Within r²SCAN, a (100)-oriented surface of orthorhombic Hg2ZnO3 (space group Cmc21, #36) (outermost layer Hg, subsurface O) is found to have a surface energy of 0.54 J/m2.
A (001)-oriented surface of orthorhombic TbNiGa (space group Pnma, #62) (outermost layer Ga, subsurface Ni) was studied in r²SCAN, where its outer atoms move out from slab middle (Ga) equals -0.07 Å.
Al on the In site in tetragonal Cu2InAlSe4 (space group I-42m, #121) (under the most favorable growth conditions for the defect) was studied in r²SCAN with HSE06 band edges, where its formation energy with Fermi level in mid gap equals 0.12 eV.
Within r²SCAN+U, a (001)-oriented surface of triclinic Dy2Co(SO4)2(TeO3)2 (space group P-1, #2) (outermost layer Dy, subsurface O) (remark: 4f levels left out) is found to have an empty surface states below conduction bottom of 0.35 eV and a tensile surface stress averaged over directions of 0.8 N/m.
Within HSE, F on P's site in SrZnPF (space group P4/nmm) (remark: further charges may be stable) is found to have a transition level above valence band (+2/0) of 0.41 eV and a transition level below conduction band (+2/0) of 1.30 eV.
F incorporated on the S sublattice in orthorhombic SrAl2S4 (strontium thioaluminate) (space group Fddd, #70) (32h site at (0.01, 0.35, 0.5)) was studied in HSE, where its transition level above valence band (+1/-1) equals 3.43 eV and its transition level below conduction band (+1/-1) equals 1.38 eV.
Within r²SCAN+rVV10, a (0001)-oriented surface of rhombohedral PtSe (space group R-3m, #166) (outermost layer Se, subsurface Pt) is found to have a cleavage energy of 41.0 meV/Å² and a tensile surface stress averaged over directions of 0.2 N/m.
A (0001)-oriented surface of hexagonal Ni2Si3 (space group P63/mmc, #194) (outermost layer a half-occupied layer of Si, subsurface Ni) was studied in r²SCAN, where its outer atoms move out from slab middle (Si) equals -0.40 Å.
Within r²SCAN, a (011)-oriented surface of orthorhombic La3Pd4Zn4 (space group Immm, #71) (outermost layer LaZn, subsurface Pd) is found to have a tensile surface stress averaged over directions of 1.6 N/m.
A (100)-oriented surface of monoclinic FeNbO4 (ferric niobate) (space group C2/m, #12) (outermost layer O, subsurface Nb) was studied in r²SCAN+U, where its filled surface states above valence top equals 0.33 eV and its tensile surface stress averaged over directions equals -0.4 N/m.
H in an interstitial position in monoclinic Sr4O(SeO3)Se2 (space group Pm, #6) was studied in DD-RSH-CAM, where its transition level above valence band (+1/-1) equals 3.06 eV and its transition level below conduction band (+1/-1) equals 1.13 eV.
F incorporated on the Te sublattice in 3R-molybdenum(IV) telluride (space group R3m, #160) (Wyckoff position 3a (0, 0, 0.25)) was studied in r²SCAN+rVV10 with HSE06 band edges, where its emission width at 300 K (hole capture at charge 0) equals 0.35 eV.
C incorporated on the P sublattice in orthorhombic ZnSnP14 (space group Pnma, #62) (defect on 8d at 0.02, 0.58, 0.85, under the growth conditions where it forms most easily) was studied in r²SCAN with HSE06 band edges, where its formation energy with Fermi level at valence band top (charge +1) equals 2.73 eV, its formation energy with Fermi level at valence band top (charge 0) equals 2.36 eV and its formation energy with Fermi level at valence band top (charge -1) equals 2.81 eV.
Within r²SCAN, a (001)-oriented surface of triclinic Ba3Ga4O9 (space group P-1, #2) (outermost layer Ga, subsurface 3 O, Ba and BaGaO, from the bulk band edges) is found to have an electron affinity of 2.13 eV.
Sr incorporated on the Ag sublattice in orthorhombic YAgSe2 (space group P212121, #19) (under the most favorable growth conditions for the defect) was studied in r²SCAN with HSE06 band edges, where its formation energy with Fermi level at valence band top (charge +1) equals 0.45 eV and its formation energy with Fermi level at valence band top (charge 0) equals 2.46 eV.
Within HSE, interstitial Mg in C (space group Fd-3m) (remark: further charges may be stable) is found to have an emission width at 300 K (electron capture at charge +2) of 0.72 eV.
A random alloy of MgTe1−xSex (x = 0.889) (space group F-43m, #216) was studied in r²SCAN+rVV10, where its mixing energy equals 6.4 meV/atom, its interaction parameter equals 0.131 eV per shared site, its density equals 3.37 g/cm³ and its volume above Vegard's law equals -0.1 %.
Within r²SCAN with HSE06 band edges, a native O interstitial in orthorhombic ScVO4 (scandium orthovanadate) (space group Cmcm, #63) is found to have an emission width at 300 K (hole capture at charge -2) of 0.63 eV.
Within r²SCAN, a (210)-oriented surface of cubic scandium(III) nitride (outermost layer ScN, subsurface ScN) is found to have a tensile surface stress averaged over directions of 0.7 N/m.
Within HSE, a vacancy on the Mg sublattice in tetragonal ordered Mg0.5Zn0.5S (space group P-4m2, #115) (remark: further charges may be stable) is found to have a transition level above valence band (+4/+2) of 0.08 eV, a transition level below conduction band (+4/+2) of 3.72 eV, a transition level above valence band (+2/0) of 1.00 eV, a transition level below conduction band (+2/0) of 2.81 eV, a transition level above valence band (0/-2) of 1.61 eV and a transition level below conduction band (0/-2) of 2.20 eV.
Within r²SCAN, a (001)-oriented surface of monoclinic Na2Si2O5 (disodium disilicate) (space group P21/c, #14) (outermost layer Na, subsurface NaO, from the bulk band edges) is found to have an ionization potential of 5.27 eV.
The (100) surface of Ti6Mn5Pt (space group Immm) (ending in Ti6Mn5Pt over Ti6Mn5Pt) was studied in r²SCAN, where its tensile surface stress averaged over directions equals -1.4 N/m.
Within r²SCAN, the (110) surface of Ho2Cu2In (space group P4/mbm) (ending in half a plane of In over Ho) is found to have a surface energy of 1.41 J/m2.
Within r²SCAN with HSE06 band edges, a vacancy on the As sublattice in cubic VRuAs (space group F-43m, #216) (under the most favorable growth conditions for the defect) is found to have a formation energy with Fermi level in mid gap of 3.82 eV.
A vacancy on the Se sublattice in tetragonal KLi2AsSe4 (space group I-42m, #121) was studied in DD-RSH-CAM (remark: further charges may be stable), where its transition level above valence band (+2/+1) equals 0.37 eV, its transition level below conduction band (+2/+1) equals 2.14 eV, its transition level above valence band (+1/0) equals 0.88 eV and its transition level below conduction band (+1/0) equals 1.63 eV.
Within r²SCAN, Nb and Sn on each other's sites in orthorhombic NbSn2 (space group Fddd, #70) (charge: 0) is found to have an energy to exchange two nearby atoms of 2.26 eV.
Within r²SCAN+rVV10 with HSE06 band edges, O incorporated on the Br sublattice in monoclinic Hg2As3Br (space group C2/c, #15) (under the most favorable growth conditions for the defect) is found to have a formation energy with Fermi level in mid gap of 1.52 eV.
O on F's site in PtF4 (space group Fdd2) (site 16b at 0.12 0.09 0.26, in the growth that favours it most) was studied in r²SCAN with HSE06 band edges, where its formation energy with Fermi level at valence band top (charge +1) equals 0.36 eV, its formation energy with Fermi level at valence band top (charge 0) equals 0.86 eV and its formation energy with Fermi level at valence band top (charge -1) equals 3.58 eV.
A (10-10)-oriented surface of trigonal BaSrFe4O8 (space group P-31m, #162) (outermost layer BaSrO2, subsurface Fe2O3, from the bulk band edges) was studied in r²SCAN+U, where its electron affinity equals 1.26 eV.
A (110)-oriented surface of monoclinic Ca2Pd2Sb (space group C2/c, #15) (outermost layer a half-occupied layer of Ca, subsurface Pd) was studied in r²SCAN, where its tensile surface stress averaged over directions equals 0.8 N/m.
Cr incorporated on the Al sublattice in tetragonal AgCd2AlTe4 (space group I-42m, #121) was studied in r²SCAN+rVV10 with HSE06 band edges, where its emission width at 300 K (hole capture at charge -1) equals 0.22 eV.
Within r²SCAN, the (100) surface of Tm6Ni2Ga (space group Immm) (ending in Tm over Tm and Tm2Ni2Ga) is found to have a surface energy of 1.29 J/m2.